Calculated properties

## triclinic CdMg₁₀O₁₂Zn [P1̄]
PBE+D3 results
remark: doubtful: it includes the strain energy of another functional's geometry
ΔE_mix vs. C2/m Mg₅ZnO₆ and C2/m Mg₅CdO₆: 5.633 meV/atom